Simulation summary

We ran PBEsol on the band of the Si-N stretch of NH2 bonded to Si (mixed with the Si-N stretch of NH2 bonded to Hf and Si; 2 modes per cell) at the reacting site before the step N-HfCl2(NH2)* + NH3 → N-HfCl(NH2)2* + HCl (earlier: HfCl4 binds at N-H and loses Cl as HCl, then NH3 replaces the grafted group's Cl with NH2, releasing HCl) on (0001)-oriented β-Si$_3$N$_4$ with 6.0 NH$_2$ and 6.0 NH surface species per nm² (1.5 nm² surface cell) (remark: such values missed their lab check in r2SCAN+rVV10; less sure, as it couples to atoms that were held) and found that its intensity-weighted centroid of the harmonic frequencies is 799 1/cm.
We ran LDA + Landauer transport on manganese at the symmetric [$\bar{1}$11] tilt boundary Σ13 (431) of bcc molybdenum (solute in place of Mo, solute density per area 0.99 nm⁻²) (remark: the same calculation in r2SCAN missed its lab check on pure metals' clean boundaries; what a magnetic solute adds depends strongly on the functional; the functionals differ on the solute's moment; may not be converged; its magnetic state is unsure) and found that its impurity-induced excess boundary resistance (resistance × area) is 0.003 fΩ m², its specific resistance is 0.760 fΩ m², its mean electron reflectance is 48.5 % and its G/A (Landauer) is 0.6390 ×10¹⁵ S/m².
When Au on Al's site in GaAl3P4 (space group P-43m) (an ordered alloy, with the pure elements as reservoirs) is calculated with r²SCAN with HSE06 band edges (remark: not checked against measurements), the formation energy for E$_F$ in the middle of the band gap is 3.07 eV and the favored charge state for the Fermi level at the gap center is -1 e.
When an unsupported Ø 1.14 nm nanowire with [110] axial orientation, made of platinum dialuminide (space group Fm$\bar{3}$m, cubic) (wire stoichiometry Al$_{16}$Pt$_9$, 25 atoms in the 1D unit cell, temperature 300 K, axial current flow) is calculated with PBEsol + non-self-consistent spin-orbit coupling on rescaled r²SCAN geometries (remark: not checked against measurements), the ballistic conductance at -0.2 eV relative to the Fermi level is 7.43 G₀, the ballistic conductance at -0.1 eV relative to the Fermi level is 6.01 G₀, the ballistic conductance at +0.1 eV relative to the Fermi level is 5.86 G₀ and the ballistic conductance at +0.2 eV relative to the Fermi level is 7.04 G₀.
We ran PBE0-D3(BJ)/SMD//B3LYP-D4 on the wet chemical oxidation of the Ge-Si bond in SiGe (cluster model Ge(SiH$_3$)F$_2$-SiH$_3$) by HO$_2$⁻ in water (with 3 more explicit water molecules and 1 mol dm⁻³ etchant, oxidation in more than one step, not the most favourable route found) (remark: this method missed its lab check; rough, as a constrained structure stands in for a saddle; ωB97M-V's barriers for Ge and SiGe are far above those from measured etch rates) and found that its activation free energy at 25 °C (largest rise from the reactants or any earlier minimum) is 62.7 kJ mol⁻¹.
We ran HSE06 on Ge at the Zr position paired with Hf at the Zr position (Ge$_{Zr}$–Hf$_{Zr}$) in monoclinic zirconia (space group P2$_1$/c, monoclinic) (charge +1, spin 1/2, about C1 symmetry, nucleus: O with 1 Hf at 2.13 Å and 2 Zr at 2.21 to 2.22 Å, with the most spin) and found that its N$_p$↑ − N$_p$↓ in the atom's PAW sphere is 0.636 electrons.
We ran HSE06 ΔSCF on r²SCAN geometries on an In atom (with a share of the trapped electrons; neighbours O at 2.16, 2.29, 2.30 and 2.50 Å; nearest metal In at 2.84 Å; 1.77 Å from the defect) at an O vacancy holding one H (charge -1; as H on metal; the missing O was bonded to 2 In and 1 Zn; nearest metals In at 1.5 Å, In at 1.8 Å, Zn at 2.1 Å, Ga at 3.3 Å and Zn at 3.5 Å) in a-InGaZnO$_4$ (low density, 5.24 g/cc) (remark: not checked against measurements; a learned potential made the glass; it may ionize in a larger cell; metals trap two of the electrons, and in HSE06 such forms are almost never as stable as charge +1; without the cell's charged background, about 0.2 eV higher per unit of positive charge) and found that its In 3d core-level binding energy shift relative to the In average in the defect-free film is -0.31 eV.
When the gas-phase protolysis HfF4 + PH3 → Hf(PH2)F3 + HF is calculated with PW6B95-D3(BJ)//ωB97X-D3(BJ) (remark: the same calculation in ωB97M-V missed its lab check on activation energies; the saddle lies below the separated products), the activation enthalpy ΔH‡ at 298 K for the singlet pathway from isolated reactants is 137.0 kJ mol⁻¹.
When the reaction Hf* + 4 F* + 3 HCl(g) → Hf vacancy + HfFCl3(g) + 3 HF(g) at a top Hf atom (originally bonded to 6 F) on HfF4(-111) (1.78 nm² cell) is calculated with r²SCAN+rVV10 (remark: this method missed its lab check on which materials etch), the net reaction energy per atom removed is 3.52 eV.
We ran rev-vdW-DF2 on AlCl2F adsorbate on Ni2Al3(10-11), Al-terminated (remark: this method missed its lab check on binding energies) and found that its harmonic free energy of adsorption at 10 Pa and 200 °C is -1.27 eV, its harmonic free energy of adsorption at 10 Pa and 300 °C is -1.01 eV and its harmonic free energy of adsorption at 10 Pa and 400 °C is -0.76 eV.
We ran HSE06 on r²SCAN+rVV10 geometries on layered hexagonal Al$_{0.75}$Sc$_{0.25}$N, held flat, with Si substituted on 6.25% of cation sites and 2.08% of cation sites left vacant for charge compensation (wz (0001) in-plane lattice, ε$_∥$ = -3%, 1 SQS, Al$_{32}$Sc$_{12}$Si$_3$N$_{48}$) (remark: not checked against measurements) and found that its VBM relative to the wurtzite film's VBM (anion-aligned) is 0.29 eV and its lowest unoccupied eigenvalue with the wurtzite film's set to zero (anion alignment) is -0.28 eV.
We ran r²SCAN on HSE06 geometries on Al at the Si position paired with Al at the Si position (Al$_{Si}$–Al$_{Si}$) in 4H-silicon carbide (space group P6$_3$mc, hexagonal) (4H polytype, charge -1, spin 1/2, on the hexagonal site of Si and the hexagonal site of Si, about Cs symmetry, nucleus: C with 3 Si at 1.85 to 1.87 Å and 1 Al at 2.01 Å, 3.14 Å from the atom with the most spin, mean of 2 alike) and found that its N↑ − N↓ in the atom's Voronoi cell is 0.145 electrons.
We ran r²SCAN+rVV10//rev-vdW-DF2 on NH$_2$NH(ads) on Ru(10$\bar{1}$5) precovered with cyclopentadienyl (Cp) groups at 1.8 per nm² (supercell area of 1.69 nm²) (remark: the same calculation in rev-vdW-DF2 missed its lab check on clean surfaces) and found that its formation energy relative to NH$_3$(g) and H$_2$(g) is 0.23 eV.
We ran r²SCAN + T-matrix on Re at the Ga position (Re$_{Ga}$) in alpha-gallium nitride (net charge: +2, number of unpaired electrons: 2) (remark: not checked against measurements; the defect's scattering is probably a little low; a charged defect's resonance can depend on the cell's size; leaves out scattering by the defect's spin or reorientation) and found that its f$_{res}$,min from the phonon scattering phase shifts, sharp or broad resonance is 2.9 THz.
We ran r²SCAN ΔSCF on HSE06 geometries on an O atom (bonded to 3 Al at 1.75 to 1.87 Å; 2.9 Å from the defect's centre; 2.8 Å into the amorphous Al2O3 from the interface) at an O vacancy (charge +2; 0.8 Å into the amorphous Al2O3 from the interface) in a stack of Al$_2$O$_3$ film on a cation-terminated (001) In$_{0.5}$Ga$_{0.5}$As substrate (remark: atoms' shifts narrowly missed their lab check; one small model of the interface; the alloy is an ordered stand-in; atoms move off their sites) and found that its O 1s core-electron binding energy shift (ΔCEBE), zeroed at the interior average of the amorphous Al$_2$O$_3$ film without the defect is 1.05 eV.
We ran r²SCAN on r²SCAN+rVV10 geometries on a surface Hf atom (bonded to 3 O and 3 F, and to As of the adsorbate; 2.7 Å below the adsorbate-free surface's top heavy atom) beside intact adsorbed AsH3 on amorphous HfO$_2$ surface at a coverage of 6.7 F atoms per nm² (surface concentration Γ = 0.84 nm⁻²) (remark: one small patch, and a learned potential made the glass; the surface is metastable, as it has a lower form; a bond of the surface opens) and found that its Bader charge on Hf in the ground state is 2.63 e and its q$_{Bader}$(Hf) with the core hole (hole charge included) is 2.75 e.
When an O atom (bonded to 3 Hf at 2.03 to 2.24 Å; 2.5 Å from the defect's centre; 3.3 Å into the amorphous HfO2 from the interface) at an O vacancy (charge 0; 1.9 Å into the amorphous HfO2 from the interface) in a stack of a-HfO$_2$ on a-InGaZnO$_4$ is calculated with r²SCAN ΔSCF on HSE06 geometries (remark: atoms' shifts narrowly missed their lab check; one small model of the interface; includes a wider rearrangement of the stack; atoms move off their sites; the carrier is trapped on other atoms nearby), the O 1s core-electron binding energy shift (ΔCEBE), zeroed at the interior average of the amorphous HfO$_2$ film without the defect is -0.24 eV.
We ran HSE06 on Al at the Zr position paired with W at the Hf position (Al$_{Zr}$–W$_{Hf}$) in ordered Hf$_{0.5}$Zr$_{0.5}$O$_2$ (space group Pc, monoclinic) (polar orthorhombic phase, Hf and Zr in alternate (001) planes, charge -1, spin 1, about C1 symmetry, nucleus: O with 1 W at 2.03 Å, 1 Hf at 2.12 Å and 1 Zr at 2.16 Å, 2.03 Å from the atom with the most spin) and found that its principal component of A(¹⁷O) with the smallest absolute value is 0.87 MHz, its intermediate-magnitude principal value of the ¹⁷O hyperfine tensor is -1.50 MHz, its principal component of A(¹⁷O) with the largest absolute value is 6.94 MHz and its core contribution to the ¹⁷O Fermi contact term is 1.93 MHz.
When the reaction Ni(dmap)2(g) + Si2H6(g) → NiSi2(s) + Hdmap(g) + CH3N(CH3)CH2C(CH3)O(g) + 3 H2(g) (Hdmap: 1-dimethylamino-2-propanol, dmap: 1-dimethylamino-2-propoxide) is calculated with rev-vdW-DF2 (remark: this method missed its lab check, putting depositions too far uphill), the reaction energy (electronic) is -1.43 eV, the Gibbs free energy change at 200 °C for gaseous reactants and products each at 1 bar is -3.69 eV, the Gibbs free energy change at 300 °C for gaseous reactants and products each at 1 bar is -4.12 eV and the Gibbs free energy change at 400 °C for gaseous reactants and products each at 1 bar is -4.55 eV.
We ran HSE06 on r²SCAN geometries on a hydroxyl's H at interstitial H (charge +1) in amorphous In-Ga-Zn oxide (In:Ga:Zn = 2:1:3) (remark: such values missed their lab check, which had only other elements; a learned potential made the glass; some sites include a lasting rearrangement of the glass) and found that its magnitude of the ²H NQCC C_Q, 29-site average is 0.232 MHz, its magnitude of the ²H NQCC C_Q, lowest of 29 sites is 0.121 MHz, its highest absolute value of C_Q(²H) across 29 sites is 0.309 MHz, its 1σ scatter of absolute ²H C_Q values over 29 sites is 0.050 MHz, its site-averaged ²H NMR quadrupolar coupling magnitude C_Q (8 sites whose oxygen is bonded to 2 indium and 1 zinc neighbours) is 0.229 MHz and its ²H quadrupole coupling constant magnitude C_Q averaged over the 3 sites where the parent O is coordinated by 3 In is 0.252 MHz.
When a short-circuited Pt(111)/wurtzite Al$_{0.67}$Sc$_{0.33}$N(0001)/Pt(111) capacitor (8 cation planes thick, ordered alloy with zigzag chains of the rarer cation, fcc Pt strained to fit the film, abrupt single-domain model, polarized from bottom to top, with one added H atom in the top electrode, one per 55 Å², neutral cell, planes counted from the interface that the polarization points away from) is calculated with r²SCAN+rVV10 (remark: not checked against measurements), the mean net Bader charge on the cations of cation layer 1 is 2.23 e, the mean net Bader charge on the cations of cation layer 2 is 2.23 e, the mean net Bader charge on the cations of cation layer 3 is 2.23 e, the mean net Bader charge on the cations of cation layer 4 is 2.23 e, the mean net Bader charge on the cations of cation layer 5 is 2.23 e and the mean net Bader charge on the cations of cation layer 6 is 2.23 e.
We ran r2SCAN on polar orthorhombic (Pca21) ZrO$_2$ with Sr on 6.25% of the cation sites and Ta on 12.5% of the cation sites (σ = 0, Zr$_{26}$Ta$_4$Sr$_2$O$_{64}$ SQS (one configuration), homogeneous P reversal through P4_2/nmc) (remark: the same calculation in r2SCAN+rVV10 missed its lab check; probably an upper bound; the tetragonal structure is distorted; real films switch at far lower fields) and found that its intrinsic coercive field from max. dE/dP along the path, forward switching is 11.9 MV/cm and its homogeneous-switching coercive field from the path's steepest slope, backward is 6.8 MV/cm.
We ran HSE06 on near-interfacial Ga_i defect in an a-Al$_2$O$_3$/a-InGaZn$_4$O$_7$ stack (in a-Al$_2$O$_3$, 0.2 Å from interface 1, nearest neighbours 4 O (q = +3) and 3 O + 2 Zn (q = +1)) (remark: one site in one model) and found that its total spin magnetic moment (q = +1) is 0.00 μ_B, its shortest bond length of the Ga atom, to O, charge state +1 is 1.894 angstrom and its IAO partial charge on Ga (charge state +1) is 0.25 e.
We ran optB88-vdW//rev-vdW-DF2 on Si3H8 adsorbed on Si-terminated TaSi2(10-12) precovered with 3.9 N(CH3)2 per nm² (1.53 nm² cell) (remark: the same calculation in rev-vdW-DF2 missed its lab check on clean surfaces; an adsorbed state may be short-lived; it may split as it lands) and found that its adsorption energy E$_{ads}$ (negative = bound) is -0.61 eV.